DFT results

hexagonal GdHSe [P-6m2, No. 187] by r²SCAN → m_e* 0.44 mₑ
orthorhombic Al2O3 [Pbca, No. 61] by r²SCAN → m_e* 0.40 mₑ
monoclinic Rb2CaUSe4 [P2/m, No. 10] by r2SCAN+rVV10 → m_e* 3.60 mₑ
cubic Ra2MgWO6 [Fm-3m, No. 225] by r²SCAN → m_e* 1.20 mₑ
monoclinic Ni(NH3)2Cl2 [C2/m, No. 12] by r2SCAN+U+rVV10 → m_e* 5.20 mₑ
rhombohedral BiOF [R-3m, No. 166] by r²SCAN → m_e* 0.56 mₑ
triclinic ZnGa2TeS3 [P1, No. 1] by r²SCAN → m_e* 0.24 mₑ
orthorhombic Ca3BiAs [Pmmn, No. 59] by r2SCAN+rVV10 → m_e* 0.53 mₑ
monoclinic KMgNiCl6 [C2, No. 5] by r2SCAN+U+rVV10 → m_e* 6.30 mₑ
ErCoO3 perovskite by r2SCAN+U → m_e* 1.40 mₑ
monoclinic CoBrF [C2/m, No. 12] by r2SCAN+U+rVV10 → m_e* 20.00 mₑ
trigonal BaInSiH [P3m1, No. 156] by r²SCAN → m_e* 0.32 mₑ
Na3LiTl4Br8 [R-3m] by r2SCAN+rVV10 → m_e* 0.52 mₑ
Li3SrNbN3 [R-3] by r²SCAN → m_e* 2.70 mₑ
orthorhombic TlGdMnSe3 [Cmcm, No. 63] by r2SCAN+rVV10 → m_e* 4.10 mₑ
RaTa2V2O11 [R-3m] by r²SCAN → m_e* 1.20 mₑ
monoclinic Na2CaUO4 [P2/m, No. 10] by r2SCAN+U → m_e* 4.60 mₑ
monoclinic LiTaO2F2 [P2_1/c, No. 14] by r²SCAN → m_e* 6.20 mₑ
monoclinic CuMg4Al9Si9O36 [P2, No. 3] by r²SCAN → m_e* 0.78 mₑ
monoclinic C5H6BrNO4S [P2_1/c, No. 14] by r2SCAN+rVV10 → m_e* 12.00 mₑ
cubic Ba2PtTiO6 [Fm-3m, No. 225] by r²SCAN → m_e* 0.41 mₑ
K3AgO2 [Ibam] by r²SCAN → m_e* 0.75 mₑ
orthorhombic Ca3Mn2O7 [Cmcm, No. 63] by r2SCAN+U → m_e* 0.56 mₑ
monoclinic Ca7NbSi2N9 [P2_1/m, No. 11] by r²SCAN → m_e* 0.75 mₑ
RaLa2Cr2O7 [I4/mmm] by r2SCAN+U → m_e* 1.00 mₑ
triclinic CsK2TiBr6 [P1, No. 1] by r2SCAN+U+rVV10 → m_e* 31.00 mₑ
orthorhombic Sr2Mn2O4Te [Pnma, No. 62] by r²SCAN → m_e* 2.50 mₑ
Li4ZrTiO6 [C2] by r²SCAN → m_e* 2.20 mₑ
monoclinic BaInSb [Cm, No. 8] by r2SCAN+rVV10 → m_e* 0.51 mₑ
rhombohedral CaFe2O(BO3)2 [R32, No. 155] by r2SCAN+U → m_e* 50.00 mₑ
orthorhombic SrCa3Se4 [Cmmm, No. 65] by r2SCAN+rVV10 → m_e* 0.41 mₑ
Ba2Ag2Se3 [C2/m] by r2SCAN+rVV10 → m_e* 0.24 mₑ